Crystal, System, Functional, Distance from central Al to ligand H [Å], Shortest center-to-ligand Al-C distance [Å], Longest centre–ligand distance r_max(Al–C) [Å], Carbon–aluminum–carbon angle [degrees], Smallest C–Al–H valence angle [degrees], Largest C–Al–H bond angle [degrees]
gaseous AlHMe2⁺, "doublet, cation of: hydridodimethylaluminium (DMAH)", ωB97X-D3(BJ), 1.558, 1.919, 2.274, 104, 104, 152